Within r2SCAN+rVV10, Li3USn2Te6 (C2/m) is found to have a Bader volume averaged over Li sites of 4.3 Å³, a Bader volume averaged over U sites of 22.3 Å³, a Bader volume averaged over Sn sites of 24.4 Å³ and a Bader volume averaged over Te sites of 43.7 Å³. Within DFT-r2SCAN, BiZnF5 (#15) is found to have a Bader volume averaged over Bi sites of 17.1 Å³, a Bader volume averaged over Zn sites of 8.7 Å³ and a Bader volume averaged over F sites of 16.1 Å³.